Calculated properties

- V_O in TiN(001)/m-HfO2(010)/TiN(001) with 3.7×10¹⁴ cm⁻² extra O, in the m-HfO2 dielectric, 4.3 Å from the terminating plane of the electrode at interface 2, first shell of 4 Hf, density per area 9.4×10¹³ cm⁻²: LAK (remark: one site in one model; includes a wider rearrangement of the stack; only its sign was checked against measurements) electron Schottky barrier shift (positive if the effective work function rises) -0.22 eV
- F_C in the Ti3AlC(001)/m-HfO2(001)/Ti3AlC(001) stack, depth in electrode 2.1 Å (from interface 1), coordination 6 Ti, sheet density 7.5×10¹³ cm⁻²: r2SCAN (remark: one site in one model; includes a wider rearrangement of the stack; only its sign was checked against measurements) electron Schottky barrier shift (positive if the effective work function rises) 0.05 eV
- Y_Zr in a stack of (010)-oriented m-ZrO2 between (001)-oriented TiN electrodes with an O excess of 5.5 nm⁻², 2.9 Å from the electrode surface plane at interface 1, coordinated by 7 O, 9.2×10¹³ cm⁻²: HSE06 (remark: one site in one model; only its sign was checked against measurements) electron Schottky barrier shift (positive if the effective work function rises) 0.14 eV
- interstitial H in a stack of orthorhombic Hf0.5Zr0.5O2 between TiN(111) electrodes, 1.8 Å from the electrode's outer plane at interface 1, 6.3×10¹³ per cm²: LAK (remark: one site in one model; the oxide holds a little charge at the Fermi level; only its sign was checked against measurements) electron Schottky barrier shift (positive if the effective work function rises) 0.01 eV
- C_O substitution in the W(110)/amorphous HfO2/W(110) sandwich containing 6.2 extra O per nm², mixed Hf/W site (1 Hf, 2 W), 1.0 Å from the electrode's outermost plane at interface 1, 8.8×10¹³ cm⁻²: LAK (remark: one site in one model; another form of the defect shifts it differently; only its sign was checked against measurements) electron Schottky barrier shift (positive if the effective work function rises) -0.04 eV